Simulation summary

Si–O bond-breaking reaction of Si(OSiH3)2F-OSiH3 (SiO2 cluster model) in water with NH2OH as the O-nucleophile, microsolvated by 3 extra waters, 1 mol/L etchant, associative route
functional: LC-ωPBE-D3(BJ)/SMD//B3LYP-D4
remark: this method missed its lab check; the change with temperature is unreliable
common logarithm of the transition-state theory (TST) rate per bond per second in 1 molar etchant at 80 °C: -0.1

aqueous cleavage of the Si-O bond of Si(OH)3-OSO2OH (a cluster model of SiO2 in sulfuric acid) by OH⁻ with N(CH3)4⁺, with 3 extra water molecules treated explicitly, 1 mol L⁻¹ preassembled etchant, via an associative pathway
functional: PBE0-D3(BJ)/SMD//B3LYP-D4
remark: this method missed its lab check; the change with temperature is unreliable; rough, as its top isn't a saddle
log10 of the per-bond transition state theory rate in s⁻¹ at 80 °C with 1 M preformed etchant complex: 6.1